Calculations on interstitial As in zinc-blende GaAs [F-43m] (charge -1, atom: As with 2 Ga at 2.34 to 2.38 Å and 1 As at 2.37 Å, part of the defect) with r2SCAN ΔSCF (remark: such values missed their lab check; one k-point can split like atoms by about 0.3 eV) yield an As 3d binding energy shift with respect to the pristine bulk of -1.19 eV, an initial-state component of the arsenic 3d XPS chemical shift, referenced to the defect-free host of -1.11 eV and a final-state term of the As 3d CLS (referenced to the defect-free bulk) of -0.08 eV.